DFT results

1. InGaZnO4 (indium gallium zinc oxide) (P2/m), O interstitial (O_{i}), Ga and Zn ordered in rows, charge -1, spin 1/2, about Cs symmetry, nucleus: In with 6 O at 2.12 to 2.24 Å, 5.96 Å from the atom with the most spin, mean of 2 alike: HSE06 (remark: this charge is never the stable one; the state is in doubt; the isotropic part lacks core polarization) principal ¹¹⁵In hyperfine value (smallest in size) -7.79 MHz, principal ¹¹⁵In hyperfine value (middle in size) -10.4 MHz, principal ¹¹⁵In hyperfine value (largest in size) -10.7 MHz